{"compound": "Mo (110), bare", "system": "triethylaluminium adsorbed on a full inhibitor layer of butanethiol (bound by BuSH → C4H9S* + ½ H2; 5.9 per nm²), 1.54 nm² supercell", "method": "rev-vdW-DF2//r2SCAN+rVV10", "remark": "not checked against measurements", "molecular adsorption energy (negative if bound) [eV]": -0.49}
{"compound": "Zn-site-doped ZnO (P63mc, [Mo]/([Mo]+[Zn]) = 2.78%, N_Mo = 1.2×10²¹ cm⁻³)", "system": "neutral impurities periodically arranged on sites of 3m symmetry, undoped crystal's r2SCAN cell dimensions, no spin-orbit interaction", "method": "r²SCAN", "remark": "the same calculation in HSE06 missed its lab check", "calculated change in the band gap on doping (between the host-like band edges) [eV]": -0.049}
{"compound": "gaseous Ir(PF3)⁻", "system": "singlet, anion of: (trifluorophosphine)iridium", "method": "ωB97X-D3(BJ)", "remark": "a ground state's spin is unsure", "zero-point energy [eV]": 0.273, "lowest harmonic wavenumber [cm-1]": 215, "highest harmonic wavenumber [cm-1]": 858}
{"compound": "V_Ga close to the coherent Al₀.₅Ga₀.₅N/GaN(0001) heterointerface, Al₀.₅Ga₀.₅N strained to GaN", "system": "Al₀.₅Ga₀.₅N side of interface 2, which is the N-polar (000-1) face of GaN, 6.0 Å in, 4 N nearest neighbours", "method": "HSE", "remark": "one site in one model; shallow levels aren't counted; a nearby site is lower; a lower state of another sort isn't counted; the defect moves or rebonds away from this site", "stable charge with the Fermi level at the VBM of GaN [e]": 3, "stable charge with the Fermi level at the CBM of GaN [e]": -3}
{"compound": "Mo₃Si (trimolybdenum silicide)", "space_group": "Pm-3n, cubic", "system": "Mo excess of 0.2 at.%", "method": "PBEsol + transition-state theory with r2SCAN vibrations", "remark": "the same calculation in r2SCAN missed its lab check on diffusion in compounds; a lower path may exist", "Arrhenius activation energy at 300 °C of the net-transport (not tracer) diffusivity of Si [eV]": 5.54, "log10 of the net-transport (not tracer) diffusivity of Si in cm²/s at 100 °C": -77.9, "log10 of the net-transport (not tracer) diffusivity of Si in cm²/s at 300 °C": -51.7, "log10 of the net-transport (not tracer) diffusivity of Si in cm²/s at 400 °C": -44.5}
{"compound": "fcc elemental lithium", "method": "r2SCAN+SOC", "remark": "not checked against measurements", "ballistic conductance per area (across the (001) plane) [×10¹⁵ S/m²]": 0.751, "ballistic conductance per area (across the (110) plane) [×10¹⁵ S/m²]": 0.795, "ballistic conductance per area (across the (111) plane) [×10¹⁵ S/m²]": 0.779, "ballistic conductance per area (mean over all planes) [×10¹⁵ S/m²]": 0.778}
{"compound": "NiSi2", "space_group": "Fm-3m", "system": "randomly placed P atoms on Si sites, 2.9 per 100 lattice sites, or 4% of the Si sites", "method": "GGA-PBEsol", "typical distance from P to the nearest P [Å]": 3.62, "typical distance from P to the nearest Ni [Å]": 2.32, "typical distance from P to the nearest Si [Å]": 2.70, "typical distance from Ni to the nearest Ni [Å]": 3.79, "typical distance from Ni to the nearest Si [Å]": 2.33, "typical distance from Si to the nearest Si [Å]": 2.68}
{"compound": "polar orthorhombic (Pca21) Hf0.5Zr0.5O2 with La on 12.5% of the cation sites, Ge on 6.25% of the cation sites and compensating vacancies on 3.12% of the O sites", "system": "stress-free, one quasi-random Hf13Zr13La4Ge2O62 cell, single domain, axis 1 the long one and 3 along the polarization as counted from fluorite", "method": "DFT-LDA", "remark": "not checked against measurements; the polar phase is strongly distorted", "elastic constant C11 [GPa]": 301, "elastic constant C22 [GPa]": 347, "elastic constant C33 [GPa]": 338, "elastic constant C23 [GPa]": 129, "elastic constant C13 [GPa]": 104, "elastic constant C12 [GPa]": 133}
{"compound": "gas-phase reaction Al(iPr-amd)I2 → Al(CH3CH(CH3)NC(CH3)NCHCH3)I2 + CH3", "system": "iPr-amd: N,N'-diisopropylacetamidinate", "method": "optB88-vdW//PBE0-D3(BJ)", "remark": "not checked against measurements", "reaction enthalpy at 298 K [kJ/mol]": 300.7}
{"compound": "gaseous SiHI", "system": "name: iodosilylene", "method": "r2SCAN-D4//ωB97X-D3(BJ)", "adiabatic ionization energy [eV]": 8.54}
{"compound": "NiAl (nickel monoaluminide)", "space_group": "Pm-3m, cubic", "system": "silicon diffusion by exchange with a vacancy, substitutional on the Al site, paired with V_Al", "method": "RPBE on r2SCAN geometries", "remark": "not checked against measurements; an upper bound; activation energies built on it missed their lab check", "migration barrier (in all three dimensions) [eV]": 1.67, "top of the highest hop in which the guest moves (above the lowest guest-vacancy pair) [eV]": 1.58}
{"compound": "a-InGaZnO (In:Ga:Zn = 1:3:2)", "system": "O atom (bonded to 2 In, 1 Ga and 1 Zn; 2.94 Å from the defect) at an O vacancy holding one H (charge +1; as H on metal; the missing O was bonded to 1 In, 1 Ga and 2 Zn; nearest metals Ga at 1.8 Å, Zn at 1.9 Å, In at 2.4 Å, Zn at 2.6 Å and Ga at 3.6 Å)", "method": "r²SCAN", "remark": "not checked against measurements; a learned potential made the glass; without the cell's charged background, about 0.2 eV higher per unit of positive charge; with the core hole its sign may differ", "initial-state O 1s binding-energy shift (relative to its element's mean in the defect-free film) [eV]": 0.41, "initial-state O 1s binding-energy shift (relative to the same atom without the defect) [eV]": 0.03}
{"compound": "antipolar orthorhombic (Pbca) HfO2 with Y on 6.25% of the cation sites, Si on 3.12% of the cation sites and compensating vacancies on 1.56% of the O sites", "system": "stress-free, one quasi-random Hf29Y2SiO63 cell", "method": "GGA-PBEsol", "remark": "not checked against measurements", "shortest edge of the pseudocubic cell [Å]": 5.009, "middle edge of the pseudocubic cell [Å]": 5.062, "longest edge of the pseudocubic cell [Å]": 5.213}
{"compound": "slab model of the tetragonal HfO₂ (110) surface (P42/nmc, free-standing, 6 cation layers)", "system": "planes indexed using lattice constants 3.6, 3.6, 5.2 Å, after adsorption of 1 HCl on each face of the 26 Å² cell", "method": "r2SCAN+rVV10", "remark": "not checked against measurements", "energy of the crystal that it was cut from relative to the bulk monoclinic (P21/c) phase [meV per cation]": 127.8}
{"compound": "Ni₅Al₃", "space_group": "Cmmm, orthorhombic", "system": "V_Al defect, a < b setting", "method": "RPBE + transition-state theory with r2SCAN vibrations", "remark": "the same calculation in r2SCAN missed its lab check on diffusion in compounds", "log10 of the defect's own diffusion coefficient in cm²/s at 300 °C (along b)": -17.5}
{"compound": "amorphous Si₂N₂O with 1.7 NH₂/nm², 3.4 OH/nm² and 3.4 NH/nm²", "system": "band of the rock of NH2 bonded to Si (mixed with the motion of the slab's own bonds; the higher in wavenumber of 2 such; one mode per cell), cell area 1.2 nm²", "method": "rev-vdW-DF2", "remark": "such values missed their lab check in r2SCAN+rVV10; one small patch, and a learned potential made the glass", "harmonic wavenumber [cm-1]": 875}